compound	space group	system	method	remark	result
Mg$_3$Sc$_2$Au$_2$Zn intermetallic	P$\bar{4}$m2	neutral missing Sc atom (v$_\text{Sc}$), 32-atom cell	DFT-HSE06	-	average DOS within approximately ±0.4 eV of the Fermi level 0.452 states/eV per atom
La$_2$Pd$_3$Zn$_6$ intermetallic	P31m	neutral Zn self-interstitial (Zn$_\text{i}$), 33-atom cell	MS0	-	average DOS within approximately ±0.4 eV of the Fermi level 0.450 states/eV per atom
Ba$_2$SrCa intermetallic	F$\bar{4}$3m	substitutional Zr impurity at the Ca site (Zr$_\text{Ca}$), 1 in 8	r2SCAN+SOC	-	average DOS within approximately ±0.4 eV of the Fermi level 1.415 states/eV per atom
SrAu$_2$In intermetallic	P6$_3$/mmc	neutral interstitial H atom (H$_\text{i}$), 32-atom cell	r2SCAN+SOC	-	average DOS within approximately ±0.4 eV of the Fermi level 0.407 states/eV per atom
HfZr3Sb2P2	P3m1	neutral Hf-on-Sb antisite (next to 3 Hf and 3 Zr), 32-atom cell	r2SCAN+SOC	-	average DOS within approximately ±0.4 eV of the Fermi level 0.460 states/eV per atom
NbNi$_2$ intermetallic	Fd$\bar{3}$m	substitutional Hf impurity at the Nb site (Hf$_\text{Nb}$), 1 in 8	DFT-HSE06	-	average DOS within approximately ±0.4 eV of the Fermi level 0.642 states/eV per atom; spin polarization around the Fermi energy 5.16 %; highest spin moment of any atom 0.695 Bohr magnetons
Nb$_3$Al$_5$ intermetallic	P4/mmm	substitutional Pb impurity at the Al site (Pb$_\text{Al}$) (next to 6 Al and 6 Nb), 1 in 20	DFT (LDA)	-	average DOS within approximately ±0.4 eV of the Fermi level 0.493 states/eV per atom
indium tin telluride InSn$_3$Te$_4$	P4/mmm	-	DFT-HSE06	-	average DOS within approximately ±0.4 eV of the Fermi level 0.208 states/eV per atom
indium monotelluride-II	-	substitutional I impurity at the Te site (I$_\text{Te}$), 1 in 16	r2SCAN+D4	-	average DOS within approximately ±0.4 eV of the Fermi level 0.450 states/eV per atom
Ba$_4$PtPd$_2$ intermetallic	I$\bar{4}$2d	substitutional Au impurity at the Pt site (Au$_\text{Pt}$), 1 in 4	r2SCAN+SOC	-	average DOS within approximately ±0.4 eV of the Fermi level 0.552 states/eV per atom
hafnium zirconium tantalum nitride HfZr$_2$TaN$_4$	P3m1	neutral missing Ta atom (v$_\text{Ta}$), 32-atom cell	AM05	-	average DOS within approximately ±0.4 eV of the Fermi level 0.311 states/eV per atom
tantalum manganese silicide TaMn$_2$Si	Fm$\bar{3}$m	-	HSE12	doubtful: the cells may be in different spin or electronic states, so their differences needn't come from the stated change	average DOS within approximately ±0.4 eV of the Fermi level 0.390 states/eV per atom; highest spin moment of any atom 0.818 Bohr magnetons
manganese tungsten nitride MnWN$_2$	P6$_3$/mmc	substitutional Mo impurity at the W site (Mo$_\text{W}$), 1 in 8	DFT-PBEsol	-	average DOS within approximately ±0.4 eV of the Fermi level 0.432 states/eV per atom; spin polarization around the Fermi energy -6.51 %; net spin magnetization integrated over the cell 19.46 Bohr magnetons; highest spin moment of any atom 2.236 Bohr magnetons
iridium germanide IrGe$_4$	P3$_1$21	substitutional Sc impurity at the Ir site (Sc$_\text{Ir}$), 1 in 6	HISS	-	average DOS within approximately ±0.4 eV of the Fermi level 0.235 states/eV per atom
Ti$_8$C$_4$NO$_3$	R$\bar{3}$m	substitutional Si impurity at the C site (Si$_\text{C}$) (site 1 of 2), 25% Si	r2SCAN+rVV10	-	average DOS within approximately ±0.4 eV of the Fermi level 0.398 states/eV per atom
barium silver oxide Ba$_2$AgO$_3$	Immm	-	mBEEF	-	average DOS within approximately ±0.4 eV of the Fermi level 0.114 states/eV per atom
zinc cobalt aluminum silicide ZnCo$_5$Al$_3$Si$_6$	C2/m	close pair	DFT-r2SCAN	-	average DOS within approximately ±0.4 eV of the Fermi level 0.234 states/eV per atom
TiWNiCu	P4mm	Zr substituting for Ti, 25% Zr	SOGGA	doubtful: the average over energy may be far from the value at the Fermi level itself, and can even change the other way	average DOS within approximately ±0.4 eV of the Fermi level 0.886 states/eV per atom
RhPt$_8$Pd$_2$ intermetallic	C2/m	-	MVS	-	average DOS within approximately ±0.4 eV of the Fermi level 1.480 states/eV per atom
CoNi$_2$Cu$_3$Al$_6$ intermetallic	Cmmm	neutral Al on the Cu site (Al$_\text{Cu}$) (next to 8 Al, 3 Cu and 3 Ni), 24-atom cell	DFT-PBEsol	-	average DOS within approximately ±0.4 eV of the Fermi level 0.286 states/eV per atom; net spin magnetization integrated over the cell 0.000 Bohr magnetons; highest spin moment of any atom 0.000 Bohr magnetons
zirconium tantalum molybdenum carbide Zr$_2$Ta$_2$MoC$_5$	C2/m	substitutional N impurity at the C site (N$_\text{C}$) (next to 6 Ta), 1 in 15	DFT-PBEsol	-	average DOS within approximately ±0.4 eV of the Fermi level 0.270 states/eV per atom
SrMg2Zn9	C2/m	neutral He interstitial, 36-atom cell	GAM	-	average DOS within approximately ±0.4 eV of the Fermi level 0.285 states/eV per atom
Hf5CuSb3	P63/mcm	-	r2SCAN+D3(BJ)-ATM	-	average DOS within approximately ±0.4 eV of the Fermi level 0.505 states/eV per atom
Hf3CoSi3	C2/m	Al substituting for Si (next to 3 Co, 5 Hf and 1 Si), 1 in 18	DFT-HSE06	-	average DOS within approximately ±0.4 eV of the Fermi level 0.349 states/eV per atom
Ni2In3	P-3m1	Li substituting for Ni, 1 in 12	DFT-PBEsol	-	average DOS within approximately ±0.4 eV of the Fermi level 0.342 states/eV per atom
lanthanum cobalt boride LaCo$_4$B	P6/mmm	substitutional Ca impurity at the La site (Ca$_\text{La}$) (20-fold site), 1 in 6	DFT-PBEsol	-	average DOS within approximately ±0.4 eV of the Fermi level 1.138 states/eV per atom; spin polarization around the Fermi energy -53.50 %; net spin magnetization integrated over the cell 20.6 Bohr magnetons; highest spin moment of any atom 1.679 Bohr magnetons
CaCu$_2$In intermetallic	Pmma	neutral missing Ca atom (v$_\text{Ca}$), 32-atom cell	DFT-r2SCAN	-	average DOS within approximately ±0.4 eV of the Fermi level 0.391 states/eV per atom
Nb$_2$W$_2$S$_5$Se$_3$	Pm	substitutional Te impurity at the Se site (Te$_\text{Se}$) (site 1 of 3), 1 in 6	rVV10	-	average DOS within approximately ±0.4 eV of the Fermi level 0.573 states/eV per atom
niobium tungsten carbide Nb$_4$W$_2$C$_5$	C2	substitutional vanadium impurity at the W site, 25% V	MVS	-	average DOS within approximately ±0.4 eV of the Fermi level 0.392 states/eV per atom
La$_3$Sn$_4$Bi intermetallic	I4/mcm	substitutional Mg impurity at the Sn site (Mg$_\text{Sn}$), 1 in 16	DFT-r2SCAN	-	average DOS within approximately ±0.4 eV of the Fermi level 0.527 states/eV per atom
Ni2GaS3	Cc	neutral S-on-Ni antisite (site 1 of 2), 36-atom cell	DFT-PBEsol	-	average DOS within approximately ±0.4 eV of the Fermi level 0.670 states/eV per atom
beta-diniobium carbide	-	substitutional Mn impurity at the Nb site (Mn$_\text{Nb}$), 1 in 18	v2-sregTM	-	average DOS within approximately ±0.4 eV of the Fermi level 0.483 states/eV per atom; spin polarization around the Fermi energy 2.50 %; net spin magnetization integrated over the cell 1.454 Bohr magnetons; highest spin moment of any atom 2.251 Bohr magnetons